First-principles data

BaLa4Cu4FeO13 (space group P4/m), (100)-oriented surface, outermost layer half a plane of Ba, subsurface CuO by r2SCAN => surface energy σ 1.09 J/m2
Ti2NbC2 (space group C2/c), (131)-oriented surface, outermost layer Ti2NbC2, subsurface Ti2NbC2 by r2SCAN => surface energy σ 2.05 J/m2
TlCuSe (space group P4/nmm), (100)-oriented surface, outermost layer TlCuSe, subsurface TlCuSe by r²SCAN+rVV10 => surface energy σ 0.34 J/m2
CaGe (space group Cmcm), (110) surface, ending in Ca over Ge by r2SCAN => surface energy σ 1.05 J/m2
HoCuPb (space group P63mc), (10-10)-oriented surface, outermost layer half a plane of Ho, subsurface CuPb by r2SCAN => surface energy σ 1.44 J/m2
MoN (space group P63/mmc), (10-10)-oriented surface, outermost layer N, subsurface 2 Mo by r2SCAN => surface energy σ 2.22 J/m2
VWO4 (space group Cmmm), (100)-oriented surface, outermost layer O, subsurface VWO2 by r2SCAN => surface energy σ 1.01 J/m2
LaRhPd (space group Imma), (001)-oriented surface, outermost layer half a plane of Rh, subsurface La by r2SCAN => surface energy σ 1.36 J/m2